DFT results

RhSrN in P42/mmc was studied in r2SCAN, where its resistivity times mean free path along worst axis equals 82.4 ×10⁻¹⁶ Ω m². BiTl3Po in P21/m was studied in r2SCAN+rVV10, where its volume equals 34 Å³ per atom. AuRhMg4La2 in Amm2 was studied in r2SCAN, where its states at the Fermi level equals 0.52 per eV per atom. The 119Sn Mössbauer spectrum of Na2FeSn(PO4)3 in C2 was studied in r2SCAN, where its isomer shift against CaSnO3 or SnO2 (Sn) equals -0.29 mm/s, its quadrupole splitting (Sn) equals -0.10 mm/s, its field gradient Vzz (Sn) equals 1.05 ×10²¹ V/m² and its field gradient's asymmetry (Sn) equals 0.81. Within r2SCAN, Rh4ZrMgSc2 in R-3m is found to have a volume of 16 Å³ per atom. CaMn3C4O12 in R32 was studied in r2SCAN+U, where its energy above hull equals 15 meV/atom and its density equals 3.34 g/cm³. Within HSE06, C11H11N5O4 in P-1 is found to have a computed band gap of 3.5 eV. Sn2NiLa in Cmcm was studied in r2SCAN, where its colour CIELAB (L*) equals 74, its colour CIELAB (a*) equals 2, its colour CIELAB (b*) equals 2 and its colour CIELAB (C*) equals 3. Within r2SCAN+rVV10, TlRbTeCl6 in P-31c is found to have a volume of 33 Å³ per atom. Al4Sc2Ba6O15 in P2/c was studied in r2SCAN, where its electrons per atom (filled shells, O 2p) equals 5.3 and its band centre from the valence band top (filled shells, O 2p) equals -1.61 eV. MnTlCsBr4 in P21/m was studied in HSE06, where its sizes of the largest moments within atomic spheres (Mn) equals 4.38 μB. WDyB4 in Pbam was studied in HSE06 (remark: 4f levels left out), where its computed least direct gap equals 0.53 eV. OsZrSr2O6 in C2/m was studied in r2SCAN, where its sizes of spin moments (with spin-orbit coupling, Os) equals 0.92 μB and its net spin moment (with spin-orbit coupling) equals 1.88 μB per formula unit. HgGeF3 in P-1 was studied in r2SCAN+rVV10, where its electron mass (at 5° from c) equals 0.098 m_e, its electron mass (at 27° from [11−1]) equals 1.4 m_e and its electron mass (at 15° from the normal to the ac plane) equals 4.0 m_e. Ba2MgAg3Sb4 in P-4m2 was studied in r2SCAN+rVV10, where its states at the Fermi level equals 0.10 per eV per atom. Within r2SCAN, η-diiron carbide is found to have a permittivity at 633 nm (ε1) of 2.1 and a permittivity at 633 nm (ε2) of 20.